Computed values

1. Cs8Hf4AsF21 (P321): DFT-r2SCAN (remark: without LO-TO splitting) highest Γ-point phonon frequency 579 cm⁻¹
2. HgCs6Se4 (P63mc): r2SCAN+rVV10 (remark: without LO-TO splitting) highest Γ-point phonon frequency 146 cm⁻¹
3. Sn2SiS4 (P21): r2SCAN+rVV10 (remark: without LO-TO splitting) highest Γ-point phonon frequency 545 cm⁻¹
4. PtBa2Te (Fm-3m): r2SCAN+rVV10 (remark: without LO-TO splitting) highest Γ-point phonon frequency 107 cm⁻¹
5. LuKRbF5 (C2/m): r2SCAN+rVV10 (remark: without LO-TO splitting) highest Γ-point phonon frequency 473 cm⁻¹
6. HgPdS2 (P21/c): r2SCAN+rVV10 (remark: without LO-TO splitting) highest Γ-point phonon frequency 363 cm⁻¹
7. RaZrO3 (Pm-3m): DFT-r2SCAN (remark: without LO-TO splitting) highest Γ-point phonon frequency 452 cm⁻¹
8. ScGaC3N6 (P-6c2): DFT-r2SCAN (remark: without LO-TO splitting) highest Γ-point phonon frequency 2284 cm⁻¹